When Sn_Al (site 1 of 3) in orthorhombic Al3AsNP (space group Imm2) (1 out of 15) is calculated with DFT (r2SCAN), the calculated largest spacing between adjacent energy levels near the Fermi level is 0.515 eV and the calculated energy of the lowest unoccupied state relative to the highest occupied state is 0.000 eV.